Computed values

Q: What does PBEsol on HSE06 geometries give for the V_Ge-V_O complex in rutile germania [P4_2/mnm] (charge -1, spin 1/2, about Cs symmetry, nucleus: Ge with 6 O at 1.75 to 1.99 Å, 4.3 Å from the atom with the most spin) (remark: the isotropic part lacks core polarization)?
A: The isotropic ⁷³Ge hyperfine coupling a is 2.20 MHz and the axial ⁷³Ge hyperfine coupling b (A∥ = a + 2b) is 0.00 MHz.

Q: What does r²SCAN+rVV10//rev-vdW-DF2 give for the dissociation of Mo(N(CH3)2)(NH)* into Mo(NH)* and N(CH3)2* on Mo/N-terminated β-Mo2N(001) (remark: the same calculation in rev-vdW-DF2 missed its lab check)?
A: The activation barrier from the adsorbed reactant is 1.65 eV.

Task: estimate the PBEsol on HSE06 geometries result for Cl_C in cubic carbon [Fd-3m] (charge +1, spin 1, about C2v symmetry, nucleus: C with 3 C at 1.48 Å and 1 Cl at 2.03 Å, with the most spin, mean of 2 alike).
Answer: isotropic ¹³C hyperfine coupling a 43.0 MHz, axial ¹³C hyperfine coupling b (A∥ = a + 2b) 34.7 MHz and net spin on the atom (in its Voronoi cell) 0.549 electrons

Task: estimate the DFT (r2SCAN) result for the Σ29 (520)[001] symmetric tilt grain boundary in CsCl-type IrAl.
Answer: radius of the largest interstitial hole, to the nearest nucleus 2.23 Å